* KLiZnO2 in C2/m: the study of doping limits (r2SCAN, against HSE06's band edges) n-type doping limit below the conduction-band bottom 0.692 eV
* Mg4GeSi in R-3m, No. 166: the study of doping limits (r2SCAN, against HSE06's band edges) n-type doping limit below the conduction-band bottom -0.61 eV, p-type doping limit above the valence-band top -0.40 eV
* Al2(CN2)3 in R-3c: the study of doping limits (r2SCAN+rVV10, against HSE06's band edges) n-type doping limit below the conduction-band bottom 0.47 eV, p-type doping limit above the valence-band top 1.01 eV, higher doping limit 1.01 eV
* SnNaP in P63mc, No. 186: the study of doping limits (r2SCAN, against HSE06's band edges) n-type doping limit below the conduction-band bottom -0.42 eV, p-type doping limit above the valence-band top -0.55 eV
* BeZnSi2As4 in I-4: the study of doping limits (r2SCAN, against HSE06's band edges) n-type doping limit below the conduction-band bottom 0.394 eV, p-type doping limit above the valence-band top -0.22 eV
* potassium orthonitrate in Pnma, No. 62: the study of doping limits (r2SCAN, against HSE06's band edges) n-type doping limit below the conduction-band bottom 2.36 eV
* huntite CaMg3C4O12: the study of doping limits (r2SCAN, against HSE06's band edges) n-type doping limit below the conduction-band bottom 2.41 eV, p-type doping limit above the valence-band top 0.57 eV
* SrLiSb in Pnma, No. 62: the study of doping limits (r2SCAN, against HSE06's band edges) n-type doping limit below the conduction-band bottom -0.38 eV, p-type doping limit above the valence-band top -0.93 eV